{"compound": "an O vacancy with 2 N in place of 2 O beside it near the interface of amorphous Al2O3 on amorphous InGaZnO4", "system": "2.4 Å into the amorphous InGaZnO4 from interface 1", "method": "r2SCAN", "remark": "one site in one model; shallow levels aren't counted; involves a charge at which two N have bonded as N2 or its anion; a nearby site is lower; a lower state of another sort isn't counted; the defect moves or rebonds away from this site; includes a wider rearrangement of the stack", "equilibrium trap charge state with EF at Ev of a-InGaZnO4 [e]": 6}
{"compound": "cubic Y2O3", "system": "(F_{O}–Ge_{Y}) defect complex, charge -1, spin 1/2, on the Y site with 6 O at a mean 2.28 Å, about C1 symmetry, nucleus: Y with 6 O at 2.28 to 2.32 Å, 3.29 Å from the atom with the most spin", "method": "DD-PBE0 on HSE06 geometries", "remark": "the isotropic part lacks core polarization", "isotropic HFCC of ⁸⁹Y [MHz]": 0.10, "axial component b of the ⁸⁹Y hyperfine tensor (where A∥ = a + 2b) [MHz]": -0.78}